Computed values

compound & space group & method & result \\
\hline
lithium manganese oxide LiMn2O4 & Imma, No. 74 & r2SCAN+U & relative volume increase over the lattice with all lithium extracted 7.3 %; V_avg for 100% Li extraction 3.89 V; average lithium binding energy E_b 3.89 eV/atom; energy above competing phases after complete Li removal 67 meV/atom; energy above hull (E_hull) of the Li-free host framework 67 meV/atom \\
cerium thorium carbide CeThC & P4/nmm, No. 129 & r2SCAN & highest magnetic moment on any atom 0.89 μ_B; μ_0M_s 0.00 T; spin polarization ratio at the Fermi energy (absolute value) 0.0 %; lowest energy among non-FM spin configurations, referenced to FM -93.5 meV per magnetic atom \\
calcium iron oxide CaFe2O4 & R3m, No. 160 & r2SCAN & total magnetic moment per atom 0.71 μB per atom \\
InKAt4 & Pnna, No. 52 & r2SCAN & calculated minimum direct energy gap 1.74 eV \\
palladium technetium chloride PdTcCl6 & P-1, No. 2 & r2SCAN+rVV10 & ΔH_f -0.86 eV/atom \\
Th-Pa-Co compound ThPa8Co6 & R-3, No. 148 & r2SCAN & total magnetic moment per atom 0.00 μB per atom \\
cesium rubidium oxide CsRbO & Pmmn, No. 59 & r2SCAN+rVV10 & volume per atom 28.8 Å³/atom \\
Pd3As5Br21 & P-1, No. 2 & r2SCAN+rVV10 & volume per atom 31.1 Å³/atom \\
NaAsTe2 & R-3m, No. 166 & r2SCAN & ΔH_f -0.41 eV/atom \\
CrV2O7 & C2 & r2SCAN & ΔH_f -2.34 eV/atom \\
BiCuW2O8 & P-1 & PBE & total magnetic moment per atom 0.00 μB per atom \\
GaZn2Si2As5 & C2, No. 5 & HSE06 & calculated E_gap 1.84 eV \\